Calculated properties

PBEsol on rescaled r²SCAN geometries run on ruthenium oxide (RuO2) (space group #136), V_O–N complex, N coordinated by 3 Ru (remark: not checked against measurements; run without spin, though r2SCAN would give the crystal moments) finished: interstitial N–vacancy binding energy without zero-point correction (positive = attractive) = 5.30 eV, N–vacancy binding energy (relative to interstitial N, positive for attraction, with r2SCAN ZPE correction) = 5.31 eV
RPBE on rescaled r²SCAN geometries run on intermetallic NbAl3 (space group #139), V_Al–N complex, lowest-energy Al site, N coordinated by 3 Al and 2 Nb (remark: not checked against measurements) finished: interstitial N–vacancy binding energy without zero-point correction (positive = attractive) = 1.26 eV, N–vacancy binding energy (relative to interstitial N, positive for attraction, with r2SCAN ZPE correction) = 1.26 eV